Simulation summary

LAK on r2SCAN geometries run on amorphous In-Ga oxide (In:Ga = 1:5), Ga atom (bonded to 4 O; 2.54 Å from the defect) at interstitial H (charge +1; as a hydroxyl; nearest metals Ga at 2.2 Å, Ga at 2.5 Å, In at 2.6 Å, Ga at 2.8 Å and Ga at 3.0 Å) (remark: such values missed their lab check; a learned potential made the glass) finished: C_Q (e²qQ/h) of ⁷¹Ga = -20.0 MHz
HSE06 run on monoclinic Ga₂O₃, F–Li complex (F(O)–Li(Ga)), charge 0, spin 1/2, on the Ga site with 4 O at a mean 1.84 Å and the O site with 3 Ga at a mean 1.91 Å, about C1 symmetry, nucleus: F with 1 Li at 1.93 Å and 2 Ga at 2.02 to 2.03 Å, part of the defect, 3.01 Å from the atom with the most spin (remark: in a test radical the isotropic part was over 25% off the all-electron value) finished: isotropic part of the fluorine-19 hyperfine coupling = -1.13 MHz, anisotropic hf coupling A_aniso of ¹⁹F (A∥ = A_iso + 2A_aniso) = 4.66 MHz
LAK on r2SCAN geometries run on non-crystalline In-Ga oxide of metal composition In:Ga = 3:1, O atom (bonded to 3 In and 1 Ga; 3.18 Å from the defect) at an O vacancy (charge +2; the missing O was bonded to 2 In and 1 Ga; nearest metals In at 2.3 Å, Ga at 2.3 Å, In at 2.4 Å, Ga at 3.2 Å and In at 3.4 Å) (remark: such values missed their lab check; a learned potential made the glass; includes a lasting rearrangement of the glass) finished: NQCC C_Q for ¹⁷O = 1.79 MHz
r2SCAN run on amorphous phase of In-Ga-Zn-O with 2:1:3 cation stoichiometry, Zn atom (bonded to 4 O; 2.49 Å from the defect) at interstitial H (charge -1; as a hydroxyl; nearest metals Zn at 2.5 Å, In at 2.5 Å, Zn at 2.5 Å, Zn at 2.6 Å and In at 2.7 Å) (remark: such values missed their lab check; a learned potential made the glass; it may ionize in a larger cell; metals trap two of the electrons, and in HSE06 such forms are almost never as stable as charge +1) finished: ⁶⁷Zn C_Q = 23.2 MHz, EFG tensor asymmetry = 0.84
r2SCAN run on wurtzite GaN, Li–F complex (Li(Ga)–Fᵢ), total magnetization (μB): 1 for q = 0, 0 for q = -1 (remark: the same atoms are lower as another defect; from an extrapolated curve; such barriers missed their lab check, and real ones can be far lower) finished: activation barrier for capture of an electron at charge 0, Marcus model = 0.86 eV, ΔEb for hole capture, q = -1 (classical, from potential energy curves along the configuration coordinate) = 0.02 eV, nonradiative hole capture barrier in the Marcus approximation, charge state -1 before capture = 0.00 eV
r2SCAN run on amorphous phase of In-Ga-Zn-O with 1:3:6 cation stoichiometry, Zn atom (neighbours O at 1.88, 1.93 and 1.99 Å; nearest metal Zn at 2.73 Å; 3.28 Å from the defect) at an O vacancy (charge +2; the missing O was bonded to 2 Ga and 1 Zn; nearest metals Ga at 1.8 Å, Zn at 1.9 Å, Ga at 2.7 Å, In at 3.1 Å and Zn at 3.1 Å) (remark: not checked against measurements; a learned potential made the glass; without the cell's charged background, about 0.2 eV higher per unit of positive charge; with the core hole its sign may differ) finished: initial-state ΔBE(Zn 1s) vs. the Zn mean in the defect-free film = 1.18 eV, ΔEB(Zn 1s, initial state) with respect to the same site in the defect-free cell = 0.48 eV
optB88-vdW//rev-vdW-DF2 run on reaction Mo2N(s) + MoI4(g) → 2 MoI2(s) + MoN(s) (remark: this method missed its lab check, putting depositions too far uphill) finished: ΔEel for the reaction = -2.88 eV, free energy of reaction, ΔGr, at 200 °C and a partial pressure of 1 bar for each gas = -1.62 eV, free energy of reaction, ΔGr, at 300 °C and a partial pressure of 1 bar for each gas = -1.37 eV, free energy of reaction, ΔGr, at 400 °C and a partial pressure of 1 bar for each gas = -1.12 eV
HSE06 run on As vacancy in the interface region of Al₂O₃ on As-terminated In₀.₅Ga₀.₅As(001), 6.8 Å from interface 1 toward the In₀.₅Ga₀.₅As bulk, top As-terminated (001) In₀.₅Ga₀.₅As/Al₂O₃ boundary, bonds to 2 Ga + 2 In (remark: one site in one model; one charge is only metastable; includes a wider rearrangement of the stack; this method missed its lab check) finished: Et − Ev (-1/-2), In₀.₅Ga₀.₅As = 1.10 eV, conduction band minimum of In₀.₅Ga₀.₅As minus the (-1/-2) charge transition level = -0.58 eV, -1/-2 trap level above the valence band edge of amorphous Al₂O₃ = 5.16 eV, depth of the (-1/-2) defect level below the conduction band edge of amorphous Al₂O₃ = 0.28 eV